DFT results

Formula	Symmetry	Theory	Theoretical band gap [eV]
tetragonal ordered PtIn₀.₂Al₀.₈	P4/mmm	r2SCAN+SOC	0.00